C16H8F6O6S2 in #2, under an applied pressure of 1.5 GPa by rVV10 (remark: doubtful) → hole effective mass m_h* harmonically averaged over directions 2.272 m0
ordered Mg0.25Zn0.75O in #26, +4.5% [010]/[001] shear strain by DFT-LDA → hole effective mass m_h* harmonically averaged over directions 0.771 m0
Ba3La3InO9 in R3 by DFT (PBEsol) (remark: doubtful) → hole effective mass m_h* harmonically averaged over directions 2.248 m0
Ba2 S6 Sn1 W1 in #31 by AM05 → hole effective mass m_h* harmonically averaged over directions 0.940 m0
F1 H5 Rb2 Sn1 in #107 by DFT (PBEsol) → hole effective mass m_h* harmonically averaged over directions 0.949 m0
Cl2 Hg1 Pb2 S2 in #12, +3% equibiaxial strain in (001), other strain components zero by r2SCAN meta-GGA → hole effective mass m_h* harmonically averaged over directions 1.787 m0, strain energy 9.920 meV atom⁻¹, average of the two in-plane principal stresses (tension taken as positive) 1.768 GPa
In1 Li1 Nb1 Rh1 in #216 by DFT (PBEsol) → hole effective mass m_h* harmonically averaged over directions 0.284 m0, G_Hill 71.23 GPa, Young's modulus (Voigt–Reuss–Hill average) 184.9 GPa, elastic constant C11 215.0 GPa, elastic constant C12 121.3 GPa
C4H4N8 in #14 by BEEF-vdW (remark: doubtful) → hole effective mass m_h* harmonically averaged over directions 3.581 m0
La1 Lu1 O8 V2 in #119, (100) plane strained biaxially by -2.4% by r2SCAN meta-GGA (remark: doubtful) → hole effective mass m_h* harmonically averaged over directions 1.479 m0
Cd4 Mg1 S1 Te4 in #160 by r2SCAN meta-GGA → hole effective mass m_h* harmonically averaged over directions 0.296 m0, G_Hill 14.22 GPa, Young's modulus (Voigt–Reuss–Hill average) 38.33 GPa, elastic constant C11 64.69 GPa, elastic constant C12 31.81 GPa
AgAlO2 in P63/mmc, +6.75% shear strain between [0001] and [11-20] by r2SCAN meta-GGA (remark: doubtful: two programs disagree under PBEsol) → hole effective mass m_h* harmonically averaged over directions 4.095 m0
Sr10N4SeS3 in P1 by AM05 → hole effective mass m_h* harmonically averaged over directions 2.080 m0
monoclinic InNbO4 by DFT (PBEsol) → hole effective mass m_h* harmonically averaged over directions 1.947 m0
Cd1 Cr2 O6 Sn1 in #146 by r2SCAN meta-GGA (remark: doubtful) → hole effective mass m_h* harmonically averaged over directions 3.513 m0
alpha-Zn2V2O7 by DFT (PBEsol) (remark: doubtful) → hole effective mass m_h* harmonically averaged over directions 2.064 m0
Ca1 Na1 Sb1 in #216 by PBEsol+D3 (remark: doubtful) → hole effective mass m_h* harmonically averaged over directions 1.880 m0